Computed values

## near-interface V_As–H defect at Al2O3 on the cation-terminated In0.5Ga0.5As(001) surface, 2.0 Å into In0.5Ga0.5As from interface 1 (cation-terminated top (001) face of In0.5Ga0.5As, in contact with Al2O3)
HISS results
remark: one site in one model; a metastable level in HSE06; the passivant doesn't stay bonded at the defect; includes a wider rearrangement of the stack; the same calculation in HSE06 missed its lab check
ε(-1/-2) − E_VBM, In0.5Ga0.5As: 0.75 eV